Computed values

compound; system; functional; remark; result
V_O–H complex near the a-HfO2/a-In2O3 interface; within non-crystalline HfO2, 2.0 Å from interface no. 1; hybrid DFT (HSE06); "one site in one model; includes a wider rearrangement of the stack; a lower structure may be missing; the passivant doesn't stay bonded at the defect; not checked against measurements"; E_reaction (passivation, H2 reservoir) at E_F = E_midgap of amorphous In2O3, negative for exothermic -2.19 eV
near-interface V_O–H defect in the Al2O3/GaN(0001) stack; 4.8 Å inside the a-Al2O3 layer, measured from interface 1 with the Ga-face (0001) of GaN; DFT (r2SCAN); "one site in one model; includes a wider rearrangement of the stack; the defect moves or rebonds away from this site; a lower structure may be missing; the passivant doesn't stay bonded at the defect; not checked against measurements"; passivation reaction energy relative to H2 molecules, with the Fermi level at GaN midgap (negative if exothermic) 0.44 eV